According to PET-OMat-S (machine-learned potential), ordered MnSi0.75Ge0.25 (R3) has a formation energy referenced to the P213 phases of MnSi and MnGe of 31.15 meV atom⁻¹.